r²SCAN run on B19 Mg0.5Cd0.5 finished: energy of the cheapest swap of two unlike atoms = 0.35 eV
HSE run on thorium tin nitride Th3Sn2N2 (space group C2/m) finished: calculated band gap = 0.00 eV
r²SCAN run on Ti3NbIr2 intermetallic (space group P4/mmm) (remark: 58% if the elements aren't told apart) finished: share of the equilibrium shape on its main form of face = 30.1 %
HSE06+D3 run on Cu2ZnSiTe4 (space group I-42m) finished: calculated band gap = 1.17 eV [measured: band gap 1.47 eV (stannite, 300 K, direct)]
r²SCAN run on V3WAl2C2 (space group P63/mmc) finished: volume = 12.2 Å³/atom
r2SCAN+rVV10 run on thallium indium sulfide TlInS (space group P31m), (10-10) surface plane finished: adsorption energy of whole CO2 in the try's functional = -0.30 eV
r²SCAN run on LaPdCd intermetallic (space group P-62m), neutral missing Pd atom, Pd-rich conditions finished: formation energy = 1.60 eV
r²SCAN run on (0001)-oriented hcp Al surface (space group P6_3/mmc) finished: surface energy = 0.83 J/m2 [measured: Al (Fm-3m): mean surface energy 0.98 J/m² (crystal-vapor)]
r2SCAN+rVV10 run on Ag2CdGeTeS3 (space group Cm), (110) surface finished: surface energy = 0.51 J/m2
r²SCAN run on ordered MgTe0.5Se0.5 (space group R3m) finished: electronic permittivity by r2SCAN = 4.67
r2SCAN+rVV10 run on CdVO3Cl (space group Pnma) finished: volume = 16.1 Å³/atom
r2SCAN+rVV10 run on (311)-oriented B1 InSb surface finished: work function = 4.57 eV [measured: InSb (F-43m): work function 4.77 eV (300 K, photoelectric emission)]